Simulation summary

[DFT (PBE)] RuIrNiCu (Pmm2), (110) surface, 6.5 Å film: surface energy = 2.05 J/m2
[optB86b-vdW] PtPdSi2 (Pmc21), (010) surface, 18.0 Å film (remark: doubtful: it includes the strain energy of another functional's geometry): surface energy = 2.22 J/m2
[PET-OMat-S (machine-learned potential)] LaIr2Si2 (I4/mmm), (100) surface, 6.2 Å film: surface energy = 1.64 J/m2
[PBE+D3(BJ)] magnesium oxide(110) surface, t_film = 4.5 Å (remark: doubtful: it includes the strain energy of another functional's geometry): surface energy = 2.76 J/m2; vs experimental value: MgO (Fm-3m): surface energy = 1.2 J/m² (single crystal, solid-vapour)
[DFT-LDA] SnGeO4(100) surface (P-421m, tetragonal), t_film = 6.9 Å (remark: doubtful: it includes the strain energy of another functional's geometry): surface energy = 1.49 J/m2
[DFT (PBEsol)] AuCu (Pmmn), (100) surface, 5.6 Å film: surface energy = 1.45 J/m2
[DFT (PBE)] InGa2As2Sb(11-20) surface (P3m1, trigonal), t_film = 6.4 Å: surface energy = 0.39 J/m2
[DFT (PBEsol)] quartz (silica) (P3221, trigonal), (0001)-oriented surface, t_film = 9.1 Å: surface energy = 2.34 J/m2; vs experimental value: SiO2 (quartz, P3121): mean surface energy = 0.78 J/m² (powder)
[DFT (PBE)] NiCuZn2(110) surface (P4/mmm, tetragonal), t_film = 7.7 Å: surface energy = 1.35 J/m2
[DFT (PBEsol)] GdPt3(111) surface (Pm-3m, cubic), t_film = 7.1 Å: surface energy = 1.75 J/m2
[DFT (PBE)] cotunnite-type calcium hydride(100) surface (Pnma, orthorhombic), t_film = 14.8 Å: surface energy = 0.54 J/m2
[SevenNet-0 (machine-learned potential)] GaAl3PAs3 (Cm), (010) surface, 8.0 Å film: surface energy = 0.63 J/m2